Computed values

Task: estimate the r²SCAN result for monoclinic Sc6S5 (110) (space group C2/m) (10.3 Å slab).
Answer: specific surface energy 1.22 J m-2

Q: What does GGA-PBEsol give for monoclinic Ta3MoN4 (110) (space group P2/m) (10.0 Å slab)?
A: The specific surface energy is 2.41 J m-2.